Formula, Space group, Theory, Magnetic moment [μ_B/atom]
MgPd2Ag, I4/mmm, r²SCAN, 0.00